Computed values

monoclinic Ga$_{2}$O$_{3}$, complex of an oxygen vacancy defect and beryllium replacing gallium, defect charge -1, Ga site with CN = 6 and O site with CN = 3, C1 (pseudo-Cs) symmetry by r²SCAN -> interatomic distance d_Be–O from the defect Be, averaged over 3 adjacent O atoms 1.584 Å, total spin moment m$_{spin}$ 0 μB